Calculated properties

We ran r2SCAN+rVV10 on Ac$_{3}$InSe$_{6}$ (Cmc2$_{1}$, no. 36) and found that its bulk elastic modulus is 49 GPa. We ran r2SCAN+rVV10 on CaThSb2 (R-3m) and found that its bulk elastic modulus is 54 GPa. We ran r2SCAN+rVV10 on TiZn$_{2}$In (P4/mmm, no. 123) and found that its bulk elastic modulus is 108 GPa. When LiCoSn$_{4}$ (I4/mcm, no. 140) is calculated with DFT (PBEsol), the bulk elastic modulus is 70 GPa. When La$_{31}$Cr (Pm$\bar{3}$m, no. 221) is calculated with DFT (PBEsol), the bulk elastic modulus is 28 GPa. We ran r2SCAN meta-GGA on Y$_{4}$MgGa$_{12}$ (Im$\bar{3}$m, no. 229) and found that its bulk elastic modulus is 75 GPa. We ran r2SCAN meta-GGA on Bi$_{2}$InO$_{4}$F (P2/m, no. 10) and found that its bulk elastic modulus is 91 GPa. When L10 MnPd (P4/mmm, no. 123) is calculated with r2SCAN meta-GGA, the bulk elastic modulus is 143 GPa. We ran r2SCAN+U on LaWO$_{4}$ (P2/c, no. 13) and found that its bulk elastic modulus is 151 GPa. We ran r2SCAN meta-GGA on Hf$_{4}$GaC$_{2}$ (Cmcm, no. 63) and found that its bulk elastic modulus is 175 GPa. We ran r2SCAN meta-GGA on α-lead(II) orthovanadate and found that its bulk elastic modulus is 38 GPa. When Sc$_{6}$CoNi$_{2}$ (I4/mcm, no. 140) is calculated with r2SCAN meta-GGA, the bulk elastic modulus is 82 GPa. We ran r2SCAN meta-GGA on Sc$_{4}$V$_{23}$CuGe$_{24}$ (C2, no. 5) and found that its bulk elastic modulus is 136 GPa. When LiMn$_{4}$O$_{8}$ (Cm, no. 8) is calculated with r2SCAN+U, the bulk elastic modulus is 119 GPa. When Ta$_{5}$Sb$_{4}$ (I4/m, no. 87) is calculated with r2SCAN meta-GGA, the bulk elastic modulus is 111 GPa. When Ta3GaC (Cmcm) is calculated with r2SCAN meta-GGA, the bulk elastic modulus is 234 GPa. We ran r2SCAN meta-GGA on PbGe4O9 (C2) and found that its bulk elastic modulus is 119 GPa. When Ta3Pd3Te14 (P21/m) is calculated with r2SCAN+rVV10, the bulk elastic modulus is 36 GPa. We ran r2SCAN meta-GGA on Fe4Co (I4/m) and found that its bulk elastic modulus is 186 GPa. When Ti$_{7}$Sn$_{4}$ (Pm, no. 6) is calculated with r2SCAN meta-GGA, the bulk elastic modulus is 102 GPa. We ran r2SCAN+rVV10 on Pd$_{2}$Bi$_{3}$Se (P$\bar{3}$m1, no. 164) and found that its bulk elastic modulus is 57 GPa. We ran r2SCAN meta-GGA on Bi7O5F11 (C2) and found that its bulk elastic modulus is 65 GPa. We ran r2SCAN+rVV10 on Ag$_{13}$Zn$_{2}$ (P$\bar{1}$, no. 2) and found that its bulk elastic modulus is 108 GPa. We ran r2SCAN meta-GGA on AgPtTe4 (P2/m) and found that its bulk elastic modulus is 39 GPa. We ran r2SCAN+rVV10 on In$_{2}$GeSe (I$\bar{4}$2d, no. 122) and found that its bulk elastic modulus is 51 GPa. When ErZr2Sn (Cmcm) is calculated with r2SCAN meta-GGA, the bulk elastic modulus is 81 GPa. When LiBa$_{4}$B$_{3}$N$_{6}$ (Im$\bar{3}$m, no. 229) is calculated with r2SCAN meta-GGA, the bulk elastic modulus is 68 GPa. We ran r2SCAN+U on Ba2Fe6O11 (Pnnm) and found that its bulk elastic modulus is 99 GPa. When TiNb$_{4}$C$_{4}$ (C2/m, no. 12) is calculated with r2SCAN meta-GGA, the bulk elastic modulus is 245 GPa. We ran r2SCAN meta-GGA on Cd2Sn2SbP3 (C2) and found that its bulk elastic modulus is 58 GPa. We ran r2SCAN+rVV10 on cubic perovskite CsCaBr3 (Pm-3m) and found that its bulk elastic modulus is 24 GPa. When low-cristobalite gallium(III) phosphate is calculated with r2SCAN meta-GGA, the bulk elastic modulus is 19 GPa.